Simulation summary

AuNbF10 [P-1] by r²SCAN+rVV10 → nearest-neighbour Nb–F distance 1.81 angstrom, nearest-neighbour Au–F distance 1.87 angstrom